Simulation summary

r2SCAN+U+rVV10 gives hexagonal RbMnCl₃ [P6₃/mmc, No. 194] a nearest neighbours (Mn–Cl) of 2.50 Å and a nearest neighbours (Rb–Cl) of 3.56 Å.